{"compound": "orthorhombic MoCr₃O₈", "space_group": "Cmmm, no. 65", "method": "SevenNet-0 (machine-learned potential)", "bulk modulus [GPa]": 164}
{"compound": "wurtzite InN", "space_group": "P63mc", "measured": "bulk modulus 144 GPa (wurtzite, X-ray diffraction)", "method": "LDA", "bulk modulus [GPa]": 147}
{"compound": "rhombohedral PtMgO₂", "space_group": "R3̄m, no. 166", "method": "SevenNet-l3i5 (machine-learned potential)", "bulk modulus [GPa]": 136}
{"compound": "hexagonal CaIn₂SbP", "space_group": "P6₃mc, no. 186", "method": "SevenNet-0 (machine-learned potential)", "bulk modulus [GPa]": 39}
{"compound": "monoclinic ordered Sc₀.₅In₀.₅N", "space_group": "Cm, no. 8", "method": "PET-MAD-S 1.6+D3(BJ) (machine-learned potential)", "bulk modulus [GPa]": 200}
{"compound": "TcO3", "space_group": "Pm-3m", "method": "r2SCAN", "bulk modulus [GPa]": 236}
{"compound": "trigonal ordered Si₀.₅Sn₀.₅", "space_group": "P3m1, no. 156", "method": "PW91", "bulk modulus [GPa]": 56}
{"compound": "trigonal ordered Hf₀.₈Zr₀.₂Se₂", "space_group": "P3̄m1, no. 164", "method": "MACE-MPA-0+D3(BJ) (machine-learned potential)", "bulk modulus [GPa]": 31}
{"compound": "trigonal Al₃PAsSb", "space_group": "P3m1, no. 156", "method": "PET-MAD-S 1.6 (machine-learned potential)", "bulk modulus [GPa]": 64}
{"compound": "TaTi2CN2", "space_group": "P3m1", "method": "MACE-MPA-0 (machine-learned potential)", "bulk modulus [GPa]": 277}
{"compound": "trigonal Cd₄Hg₂STe₅", "space_group": "P3m1, no. 156", "method": "MACE-MPA-0 (machine-learned potential)", "bulk modulus [GPa]": 34}
{"compound": "hexagonal Pt₆TiSi₂", "space_group": "P6̄2m, no. 189", "method": "PET-OMAD-S (machine-learned potential)", "bulk modulus [GPa]": 216}
{"compound": "InGaS2", "space_group": "R3m", "method": "SevenNet-0+D3(BJ) (machine-learned potential)", "bulk modulus [GPa]": 35}
{"compound": "CuAu-type NiPt", "method": "EAM (force field)", "bulk modulus [GPa]": 215}
{"compound": "monoclinic Zn₃Bi₂S₂Cl₈", "space_group": "C2/m, no. 12", "method": "PET-OMAD-S+D3(BJ) (machine-learned potential)", "bulk modulus [GPa]": 39}
{"compound": "tetragonal cobalt dichloride", "space_group": "I4̄2d, no. 122", "measured": "CoCl2 (R-3m): bulk modulus 22.9 GPa", "method": "PBE", "remark": "not the ground state", "bulk modulus [GPa]": 7}